PBE+D3(BJ) gives orthorhombic BiSr4Sb [Cmmm] a volume of 37.5 Å³ per atom.

GGA-PBE gives an isolated sheet of BiOI (uniaxial strain εxx = +2%, x ∥ shortest lattice vector) a strain energy per atom of 2.438 meV/atom and a uniaxial membrane stress (negative in compression) of 1.405 N/m.

rev-vdW-DF2 predicts that tetragonal PbZnS2 [P4mm] (at p = 2 GPa) has a volume change of -4.553 %.

GGA-PBEsol gives orthorhombic Ta3CN2 [Pmm2] (under uniaxial strain of -2.4% in the [100] direction) a length of lattice vector a of 2.844 Å, a unit-cell edge length b of 9.050 Å, a length of lattice vector c of 5.280 Å, a mass per unit volume of 14.25 g/cm^3, an average nearest-neighbor distance of 2.085 Å and a minimum distance from N to its nearest neighbors of 2.041 Å.

GGA-PBE predicts that Ge2Sn3O10 [Cmmm] has a calculated energy band gap of 0.68 eV.

GGA-PBEsol gives monoclinic Ge15Si [Pm] a minimum distance from Si to its nearest neighbors of 2.417 Å and a maximum distance from Si to its first-shell neighbors of 2.432 Å.

HSE06@PBE predicts that Zn4S3Te [Cm] (-3% biaxial strain in the (001) plane) has a calculated min. direct gap of 1.632 eV.

BLYP predicts that Co2Ni2SiGe [Pm] has a mean density of states in a window of roughly ±0.4 eV centred on EF of 0.750 states/eV per atom, a spin polarization near the Fermi level of -20.49 % and a highest spin moment of any atom of 0.511 μB.